DFT results

We ran PBE on Cd2GeSiN4 (space group P21) (remark: doubtful: it includes the strain energy of another functional's geometry) and found that its heat of formation is -0.21 eV/atom.

When S3 W1 (space group No. 221) is calculated with r²SCAN (remark: doubtful: it includes the strain energy of another functional's geometry), the heat of formation is -0.01 eV/atom.

When W4SeTe7 (space group P3m1) is calculated with LDA, the heat of formation is -0.05 eV/atom.

We ran MS2 on MoSi2-type Au$_{2}$Al and found that its heat of formation is -0.37 eV/atom. As measured, Au2Al (phase not stated) has a formation enthalpy of -25 kcal/mol (298 K).